Simulation summary

Zr3O [R32]; vdW-DF-cx; mean density of states in a window of roughly ±0.4 eV centred on EF 0.617 states/eV per atom
BiScO3 [R3c, rhombohedral], -1% biaxial strain parallel to (0001); LDA+SOC (remark: doubtful); hole effective mass mh* harmonically averaged over directions 1.772 mₑ
K2CdSiSe4 [I-4, tetragonal]; GGA-PBE (remark: without LO-TO splitting); ω_max(Γ) 393 cm^-1
Sb2Sr2MgFe2O8 [I4/mmm, tetragonal]; optB88-vdW (remark: doubtful: it includes the strain energy of another functional's geometry); E_form -2.0 eV/atom
MnSe [Pmc21], -1% uniaxial strain along [100]; LDA; highest spin magnetic moment among all atomic sites 3.728 μ_B; strain energy per atom 0.287 meV per atom; uniaxial normal stress (compression negative) -0.396 GPa
Fe2CoNi [P4/mmm, tetragonal]; GGA-PBE; orientation-averaged ρλ product 6.899 10⁻¹⁶ Ω m²; product of resistivity and electron mean free path in the ab plane 7.327 10⁻¹⁶ Ω m²; ρλ product along [001] 6.176 10⁻¹⁶ Ω m²
Ca3ZnF8 [Cmmm, orthorhombic]; PET-MAD-S 1.6 (machine-learned potential); E_form -3.8 eV/atom
K2PbSnBr6 [P4/mmm, tetragonal], P = 0.5 GPa; GGA-PBE; lattice parameter a 5.875 Å; unit cell dimension c 11.74 Å; mass density 3.620 g cm⁻³; mean nearest-neighbour (NN) spacing 3.157 Å; shortest Sn–X distance (X in the first shell) 2.896 Å; longest Sn–X distance (X = first-shell neighbor) 2.937 Å